{"compound": "alpha-Al2O3", "space_group": "#167", "system": "Zn atom occupying an Al lattice site (Zn(Al)), q = +1, S = 1, approximate C3 symmetry", "method": "PBEsol on HSE06 geometries", "total net spin on aluminum atoms [electrons]": -0.01, "total net spin on oxygen atoms [electrons]": 1.80, "total net spin on zinc atoms [electrons]": 0.21}
{"compound": "AlN", "system": "N vacancy (V(N)), 0 charge state, S = 1/2, symmetry close to Cs", "method": "DD-PBE0 on HSE06 geometries", "total net spin on aluminum atoms [electrons]": 0.72, "total net spin on nitrogen atoms [electrons]": 0.28}